Calculated properties

| Formula | Space group | System | Method | Nuclear quadrupole coupling constant (NQCC) of gallium-69 [MHz] | Site spin magnetisation (Voronoi-cell integration) [electrons] |
|---|---|---|---|---|---|
| beta-gallia | C2/m, monoclinic | Li–Cl complex (Li_Ga–Cl_O), charge +1, spin 1, on the Ga site with 4 O at a mean 1.84 Å and the O site with 3 Ga at a mean 1.91 Å, about Cs symmetry, nucleus: Ga with 4 O at 1.81 to 1.86 Å, 3.26 Å from the atom with the most spin | DD-PBE0 on HSE06 geometries | -23.3 | -0.004 |
| gallium(III) nitride (GaN) | - | Ir at the Ga position (Ir_Ga), charge -1, spin 3/2, about C3v symmetry, nucleus: Ga with 4 N at 1.91 to 1.95 Å, 3.25 Å from the atom with the most spin, mean of 3 alike | DD-PBE0 on HSE06 geometries | -10.5 | 0.010 |